* TiW₂O₇ (space group Pnna): r²SCAN+U+rVV10 density 7.84 g/cc, decomposition energy (negative if stable) 58 meV per atom
* Si₂O₃Se (space group Ima2): r2SCAN meta-GGA K0 26 GPa
* MgGaAlSnAs4 (space group I-4): r²SCAN+rVV10 computed band gap 1.02 eV
* diiron arsenide (space group Pmmn): r²SCAN+rVV10 largest site-resolved magnetic moment 2.86 μ_B, saturation magnetic polarisation Js 1.60 T, unsigned degree of spin polarisation at EF 30 %, energy of the lowest non-ferromagnetic order relative to the ferromagnetic state 15.2 meV per magnetic atom; vs experimental value: Fe2As (P4/nmm): ordered moment = 1.28 μB (for Fe, 290 K, Fe I site)
* LiCa6Ni3O12 (space group R-3): r2SCAN meta-GGA formation energy from the elements -2.33 eV per atom
* Rh₃PtAl₄ (112) (space group P4/mmm): r2SCAN meta-GGA surface energy σ 1.59 J/m^2
* SrMo₅O₈ (space group P2₁/c): r2SCAN meta-GGA formation energy from the elements -2.17 eV per atom
* BaScP₂ (space group Cmme): r2SCAN meta-GGA formation energy from the elements -1.16 eV per atom